First-principles data

Compound & Case & Method & Remark & tin-119 hyperfine tensor eigenvalue with the smallest absolute value [MHz] & Intermediate-magnitude principal component of the tin-119 hyperfine interaction [MHz] & tin-119 hyperfine tensor eigenvalue with the largest absolute value [MHz] \\
\hline
rutile SnO$_{2}$ & aluminum-nitrogen pair (Al$_\text{Sn}$–N$_\text{O}$), charge -1, spin 1/2, about C2v symmetry, nucleus: Sn with 5 O at 2.07 to 2.09 Å and 1 N at 2.11 Å, 2.11 Å from the atom with the most spin, mean of 2 alike & DFT-HSE06 & the isotropic part lacks core polarization & 458 & 464 & 495 \\